{"formula": "Si", "case": "point defect In_Si, charge 0, spin 1/2, about Cs symmetry, nucleus: Si with 4 Si at 2.35 to 2.36 Å, 6.14 Å from the atom with the most spin, mean of 2 alike", "xc": "PBEsol on HSE06 geometries", "remark": "the cell is far too small for this state; the isotropic part lacks core polarization", "isotropic ²⁹Si hyperfine coupling a [MHz]": -2.11, "axial ²⁹Si hyperfine coupling b (A∥ = a + 2b) [MHz]": -2.58}